Computed values

* monoclinic GePb2Se2Te (#12): PBEsol mixing energy relative to Pb2GeTe3 and Pb2GeSe3 in the Immm structure 3.545 meV atom⁻¹